Calculated properties

formula  symmetry  case  method  remark  result
ordered ScIn₀.₈Ga₀.₂  P4/mmm, no. 123  (101) slab, thickness t = 9.4 Å  DFT-HSE06  -  work function 3.6 eV
CsAgCdTe₂  I4̄m2, no. 119  (100) slab, thickness t = 6.8 Å  DFT-HSE06  -  electron affinity 3.1 eV
Ti₂RhS₄  C2/m, no. 12  (110) slab, thickness t = 9.7 Å  r2SCAN-L  -  work function 4.9 eV
ordered Ga₀.₆Al₀.₄As₀.₆P₀.₂Sb₀.₂  C2, no. 5  -  DFT-PBEsol  -  theoretical band gap 0.6 eV
Pt₆AuGa  P4/mmm, no. 123  Hg substituting for Au (HgAu), substitution level 1/4  DFT-HSE06  -  density of states within about 0.4 eV of the Fermi level 0.676 states/eV per atom
Al2SnSe  I-42d  -  DFT-r2SCAN  -  shear modulus (Hill average) 28.19 GPa; Young's modulus (Hill average) 71.72 GPa; elastic constant C11 75.94 GPa; elastic constant C12 43.03 GPa; elastic constant C13 38.49 GPa; elastic constant C33 80.58 GPa
Pb₂SnS₂Te  P3̄m1, no. 164  -  SCAN+rVV10  doubtful  electron effective mass 0.13 m_e
SrMgZn  P6̄m2, no. 187  -  MACE-MPA-0 (machine-learned potential)  without LO-TO splitting  highest zone-center phonon 199 cm-1
Y5Ir3  Cc  neutral Ir-on-Y antisite (5-fold site), 32-atom cell  DFT-r2SCAN  -  mean outward shift of the defect site's first shell of neighbours 0.152 Å; largest shift of a host atom 0.629 Å
SrScP  P4/nmm, no. 129  -  DFT-HSE06  doubtful: it includes the strain energy of another functional's geometry  formation energy -1.0 eV/atom
ordered Sc₀.₅Al₀.₅N  P4mm, no. 99  neutral Al vacancy (VAl) (site 2 of 3), 48-atom supercell, elemental reference states  MACE-MPA-0+D3(BJ) (machine-learned potential)  -  formation energy 6.7 eV
La₂CuAuIn₆  Amm2, no. 38  -  DFT-r2SCAN  -  longitudinal speed of sound in a polycrystal 3.633 km/s; transverse speed of sound in a polycrystal 1.856 km/s; elastic Debye temperature 212.4 K
Rb3TlTa2S2Br10  Pmm2  -  PET-MAD-S 1.6 (machine-learned potential)  -  formation energy -1.5 eV/atom
Hg3Se2Te  Cc  (010) surface, 20.0 Å film  DFT-HSE06  -  ionization potential 5.5 eV
Cs₂RbCrF₆  Fm3̄m, no. 225  -  LDA+U  -  magnetic moment 0.3 μB/atom
Ca₂RuNiGe₂  P4̄m2, no. 115  neutral Ge-on-Ca antisite (GeCa), 24 atoms per supercell  HISS  -  density of states within about 0.4 eV of the Fermi level 0.338 states/eV per atom